{"formula": "two-step thermal ALD of NiSi on Ni/Si-terminated NiSi(111) (Ni(EtCp)2 pulse, then Si3H8 pulse)", "case": "doses: 10 Pa for 2 s then 100 Pa for 10 s, with 5 s purges", "xc": "a mean-field microkinetic model on rev-vdW-DF2 (worse than guessing on published processes)", "remark": "this model missed its lab check; growth from the precursor alone may be false; the model has no sink for the precursor's carbon, so any that stays limits growth; self-limited growth, off the film's composition, with solid C favoured; not yet steady", "net growth per cycle (GPC) of Ni at 300 °C [atoms/nm²]": 2.5, "net growth per cycle (GPC) of Si at 300 °C [atoms/nm²]": 4.9}